{"formula": "monoclinic Na3Bi2SbTe6", "sg": "No. 12", "xc": "r2SCAN+D3(BJ)", "mean electronic dielectric constant ε_∞": 12.49, "isotropically averaged refractive index n(λ → ∞)": 3.534}
{"formula": "rhombohedral CsScTe2 (cesium scandium telluride)", "sg": "No. 166", "xc": "B3LYP", "calculated minimum vertical band gap [eV]": 2.546}